crystal & functional & remark & Fermi level at 300 K [eV] & EA − EV [eV] \\
\hline
GaN, doped with 10^15.3 cm⁻³ Mg, grown at 1050 °C with anion share 1 and 10^0 bar of hydrogen, annealed at 650 °C & r2SCAN & hydrogen from H2 or its compound with the anion, whichever gives it the lower chemical potential & 0.282 & 0.218 \\